Within r2SCAN+rVV10, Pna21 LiB3O5(100) on R-3c Al2O3(01-12) is found to have a work of separation of 1.43 J/m², a shortest distance across of 1.40 Å and an interface dipole of -0.0635 eV.